Computed values

Sc4RhPt2Ag in R-3m was studied in r²SCAN, where its wavelength at the reflectance minimum equals 450 nm and its reflectance at the dip equals 22 %.
La3Rh2Ir in C2/m was studied in r²SCAN, where its wavelength at the reflectance minimum equals 620 nm and its reflectance at the dip equals 43 %.
SbAsP2 in R3m was studied in r2SCAN+rVV10, where its wavelength at the reflectance minimum equals 720 nm and its reflectance at the dip equals 48 %.
Within r²SCAN, CaCo2B2 in I4/mmm is found to have a wavelength at the reflectance minimum of 460 nm and a reflectance at the dip of 27 %.